Computed values

Crystal; Symmetry; Case; Theory; Remark; Result; measured
Ga2AlAs2Sb; #6; neutral As-site vacancy (V_As) (site 2 of 4), 24-atom cell; B3PW91; doubtful; "calculated widest gap near the Fermi level 0.280 eV; calculated gap between filled and empty levels 0.000 eV; net spin moment of the cell 0.250 μB; largest spin moment on one atom 0.024 μB"; -
LaYNiCu; F-43m; -; PET-OMat-S (machine-learned potential); -; formation energy -0.23 eV/atom; -
Ni2CuIn2(11-20); #156; 8.4 Å film; DFT-r2SCAN; -; work function 4.44 eV; -
CaAl2O4; #11; Sc replacing Ca (Sc_Ca), 1 in 4; DFT-r2SCAN; -; "net spin moment of the cell 1 μB; largest spin moment on one atom 0.596 μB"; -
L12 Au3Cu(311); -; 6.0 Å film; DFT-PBEsol; -; "mean distance to the nearest neighbour 2.644 Å; distance between the film's outermost nuclei 4.673 Å; shortest distance between two atoms 2.558 Å"; -
Ir3Co; R-3m; (11-20) surface, 8.0 Å film; DFT (LDA); -; "density of states within about 0.2 eV of the Fermi level 1.430 states/eV per atom; spin polarisation near the Fermi level -9.78 %; largest spin moment on one atom 1.622 μB"; -
Ca4O3F2; #12; -; DFT-PBEsol; -; volume 15.0 Å³/atom; -
Y5Ir3; #9; neutral Ir on the Y site (Ir_Y) (5-fold site), 32-atom cell, Y-rich; DFT-PBEsol; -; formation energy 3.45 eV; -
SrBiO3; #146; N replacing O (N_O) (site 1 of 2), 4.17% N; DFT-HSE06; -; "calculated gap between filled and empty levels 1.316 eV; net spin moment of the cell 1 μB; largest spin moment on one atom 0.328 μB"; -
Rh5Ge3(100); #55; 5.4 Å film; DFT-r2SCAN; -; density of states within about 0.2 eV of the Fermi level 0.828 states/eV per atom; -
Ge3Si2C; P3m1; Al substituting for Si (site 1 of 2), 1 in 18; DFT-r2SCAN; doubtful; substitution energy 0.48 eV; -
YGa3; Pm-3m; neutral Ga-on-Y antisite, 32-atom cell, Y-rich; PET-MAD-S 1.6 (machine-learned potential); -; formation energy 4.14 eV; -
Co2AgSn4(10-11); #166; 10.7 Å film; DFT-HSE06; -; density of states within about 0.2 eV of the Fermi level 0.505 states/eV per atom; -
CaMg6ZnO8; #123; neutral O-site vacancy (V_O) (next to 2 Ca, 2 Mg and 2 Zn), 32-atom cell, from the pure elements; MACE-MPA-0+D3(BJ) (machine-learned potential); -; formation energy 5.90 eV; -
ordered Rb0.8K0.2I(100); #139; 10.2 Å film; DFT-HSE06; -; "mean distance to the nearest neighbour 3.582 Å; distance between the film's outermost nuclei 7.926 Å; shortest distance between two atoms 3.491 Å"; -
Ba4Zn2In(10-11); #166; 14.6 Å film; r²SCAN+SOC; -; work function 2.28 eV; -
Y2Zn2Al; #127; -; rMS-RPBEl; -; calculated band gap 0.00 eV; -
MgZr3N4; #139; -; HISS; -; density of states within about 0.4 eV of the Fermi level 0.174 states/eV per atom; -
MgGa2SiN4(100); #121; 6.8 Å film; PBEsol+D3(BJ); doubtful: it includes the strain energy of another functional's geometry; surface energy 3.82 J/m2; -
rocksalt PbTe; -; Mo replacing Pb (Mo_Pb), 1 in 16; DFT-r2SCAN; -; "calculated widest gap near the Fermi level 0.317 eV; calculated gap between filled and empty levels 0.000 eV"; undoped PbTe (rock salt, Fm-3m): band gap = 0.32 eV (300 K)
CaRhBi(010); #62; 9.3 Å film; r²SCAN+SOC; -; work function 3.55 eV; -
Ni2Zr2Ge3; #11; Au replacing Ni (Au_Ni), 1 in 8; DFT (LDA); -; density of states within about 0.4 eV of the Fermi level 0.494 states/eV per atom; -
CuAgGa4As2Te4; #21; -; PET-OMAD-S+D3(BJ) (machine-learned potential); -; volume 25.5 Å³/atom; -
Sc6PtCu5; Cmmm; neutral H interstitial, 36-atom cell, from the pure elements; PET-OMat-S (machine-learned potential); -; formation energy -0.43 eV; -
CoNi(11-20); #187; 7.3 Å film; DFT-PBEsol; -; surface energy 2.94 J/m2; -
WMo2VTe8; P-6m2; neutral Mo interstitial, 36-atom cell; rVV10; doubtful; "net spin moment of the cell 0.114 μB; largest spin moment on one atom 0.031 μB"; -
ordered Na0.5Li0.5N3; #10; -; RPA@r²SCAN; -; energy of mixing from LiN3 and NaN3 in the C2/m structure 20.64 meV/atom; -
CaRhSiN(100); #129; 3.9 Å film; DFT-r2SCAN; -; ionization potential 3.45 eV; -
GaAl2Te3; #12; Cd replacing Al (Cd_Al) (next to 1 Al and 3 Te), 1 in 12; BLYP+D3(BJ); doubtful: the moment doesn't fit the electron count, so bands are partly filled on this k-mesh; "net spin moment of the cell 0.725 μB; largest spin moment on one atom 0.173 μB"; -
Rb2CuAuCl2Br4; #139; -; DFT-r2SCAN; -; "calculated widest gap near the Fermi level 1.726 eV; calculated gap between filled and empty levels 0.456 eV"; -
TaTi5O12; #12; neutral Ti-site vacancy (V_Ti) (site 3 of 3), 36-atom cell; DFT-PBEsol; -; density of states within about 0.4 eV of the Fermi level 0.347 states/eV per atom; -
Sr2SnGe2; #127; neutral Sn-site vacancy (V_Sn), 30-atom cell, from the pure elements; DFT-r2SCAN; doubtful: the cell's symmetry or starting geometry may have kept it from a lower structure; formation energy 1.29 eV; -